We ran RPBE on Cd2Mg3ZnO6 (space group Cm, No. 8) and found that its atomic volume is 14.3 Å^3/atom.

When the Li2LuIn(110) surface (space group Fm-3m, No. 225) (9.6 Å thick film) is calculated with rev-vdW-DF2, the WF is 3.36 eV.

When the Nb2AsP(010) surface (space group Imm2, No. 44) (11.9 Å thick film) is calculated with r2SCAN, the surface formation energy is 2.64 J m⁻².

We ran PBEsol on F_{O} in MgZnO2 (space group R-3m, No. 166) (1/14 substitution) and found that its cell parameter a is 3.033 angstrom, its lattice parameter c is 14.79 angstrom, its average distance from the dopant site to its 6 nearest neighbors is 2.257 angstrom and its change in average atomic volume is 3.019 %.

When In2GaAs3 (space group Cm) is calculated with PET-MAD-S 1.6+D3(BJ) (machine-learned potential), the atomic volume is 26.1 Å^3/atom.

We ran PBEsol on α-LiGaO2 and found that its calculated direct gap Eg,dir is 4.179 eV. Experiment gives LiGaO2 (orthorhombic, Pna21) a band gap of 5.6 eV.

We ran PBEsol on the LaRu3SiSb(11-20) surface (space group P-6m2, No. 187) (11.5 Å thick film) and found that its WF is 4.05 eV.

When a sheet of Tl2O (space group R-3m) (4 layers) is calculated with LDA, the conduction band minimum below the vacuum level is 4.30 eV.

We ran PET-OMat-S (machine-learned potential) on Co6NiPdSi8 (space group R3) and found that its atomic volume is 11.3 Å^3/atom.

When PdCoSi4 (space group P4/mmm, No. 123) is calculated with PBEsol, the mean density of states in a window of roughly ±0.4 eV centred on EF is 0.226 states/eV per atom.

When fluorite-type MgF2 is calculated with HSE06@PBE, the calculated band gap is 8.69 eV. In experiments on MgF2 (P42/mnm), the band gap is 12.2 eV.

When the RuCoNiAl(110) surface (space group F-43m, No. 216) (8.1 Å thick film) is calculated with r2SCAN, the net magnetization is 0.77 μB/atom.

When Fe_{Cu} in LiYCu4 (space group F-43m, No. 216) (1/16 substitution) is calculated with PBEsol, the ΔE_sub is 0.79 eV.

When Si_{In} in Sc3InN4 (space group C2/m, No. 12) (1/4 substitution) is calculated with PBE, the cell parameter a is 14.04 angstrom, the lattice parameter b is 3.196 angstrom, the lattice parameter c is 10.53 angstrom, the average distance from the dopant site to its 6 nearest neighbors is 2.081 angstrom and the change in average atomic volume is -2.585 %.

We ran HSEsol on an atomically thin sheet of TiCrS4 (space group P2/m, No. 10) (number of layers: 2) (remark: doubtful: this k-mesh is coarse for a metal) and found that its WF is 6.59 eV.

We ran PET-MAD-S 1.6 (machine-learned potential) on a neutral F interstitial in GeSi3 (space group R3m) (32-atom cell, Si-rich) and found that its energy of formation is -1.90 eV.